Simulation summary

We ran r2SCAN+U+rVV10 on ScTe2 (scandium telluride) (space group Pnma) (temperature: 300) and found that its c-axis lattice thermal conductivity at 300 K from the Boltzmann transport equation with r2SCAN+U is 1.64 W m-1 K-1 and its increase in lattice thermal conductivity on full isotopic purification at 300 K (dispersion-corrected r2SCAN+U) is 1.4 %. We ran r2SCAN+U on LuCuO2 (lutetium copper oxide) (space group R-3m) (temperature: 300) and found that its c-axis lattice thermal conductivity at 300 K from the Boltzmann transport equation with r2SCAN+U is 24.94 W m-1 K-1 and its r2SCAN+U isotope effect P = κ_pure/κ_nat − 1 on the lattice thermal conductivity at 300 K is 1.05 %. When MgNiF6 (space group R-3) (temperature: 300, grain: 20) is calculated with r2SCAN+U+rVV10, the c-axis lattice thermal conductivity at 300 K from the Boltzmann transport equation with r2SCAN+U is 13.92 W m-1 K-1. When NaGaW2O8 (sodium gallium tungsten oxide) (space group C2/c) (temperature: 300) is calculated with r2SCAN+U, the c-axis lattice thermal conductivity at 300 K from the Boltzmann transport equation with r2SCAN+U is 7.37 W m-1 K-1. When tetragonal strontium molybdate (temperature: 300) is calculated with r2SCAN+U, the c-axis lattice thermal conductivity at 300 K from the Boltzmann transport equation with r2SCAN+U is 3.33 W m-1 K-1. Experimentally, SrMoO4 (I41/a) has a thermal conductivity of 0.041 W/(cm K), or 4.1 W/(m K) (scheelite, single crystal, along c). When HfSnO4 (space group P2/c) (temperature: 300) is calculated with r2SCAN+U, the c-axis lattice thermal conductivity at 300 K from the Boltzmann transport equation with r2SCAN+U is 18.25 W m-1 K-1 and the r2SCAN+U isotope effect P = κ_pure/κ_nat − 1 on the lattice thermal conductivity at 300 K is 1.2 %.